Simulation summary

With DFT-PBEsol, we obtain for the (100) Fe4ZnGa surface in C2/m (film thickness 7.0 Å) (remark: doubtful: the cells may differ in a second way, such as a distortion that only some of them made, so their differences needn't come from the stated change) a density of states within about 0.2 eV of the Fermi energy of 0.893 states/eV per atom, an electron spin polarization in an energy window around E_F of 1.87 % and a highest spin moment of any atom of 1.771 μB. With OFR2, we obtain for PuPt2Si2 in P4/nmm (remark: not the ground state) a total magnetic moment per atom of 1.02 Bohr magnetons per atom.